| crystal | symmetry | method | result |
|---|---|---|---|
| thallium gold iodide (TlAuI2) | C2/m | HSE06 | theoretical smallest valence-to-conduction band separation at the same k-point 3.57 eV; crystal density 5.66 g/cc |
| cadmium hexafluorozirconate | Fm-3m | PBE | theoretical smallest valence-to-conduction band separation at the same k-point 6.11 eV |